Task: estimate the r2SCAN result for Rh replacing Be (RhBe) in wurtzite BeO (P6₃mc, #186) (remark: the spin is unsure).
Answer: N_unpaired (q = +3) 0.0, N_unpaired (q = +2) 1, N_unpaired (q = +1) 2, N_unpaired (q = 0) 3, N_unpaired (q = -1) 2 and N_unpaired (q = -2) 1

Task: estimate the r2SCAN result for Be replacing Al (BeAl) in Al₃InP₄ (P4̄3m, #215) (alloy with ordered site occupancies).
Answer: N_unpaired (q = 0) 1, N_unpaired (q = -1) 0.0 and Be local moment for q = 0 (PAW sphere) 0.00 μB